1. initially clean amorphous HfO2 after adsorption of 10.0 HF/nm², 1.20 nm² cell: r²SCAN+rVV10 (remark: a rebuilt layer, which a real surface needn't reach; one patch of a glass that a learned potential made) number of broken back bonds in the cell 7